DFT-r2SCAN run on Ir [Fm-3m], He_i defect, another low site, He next to 3 Ir, 1.62 Å from the nearest ideal Ir site finished: shortest helium-iridium distance = 1.83 Å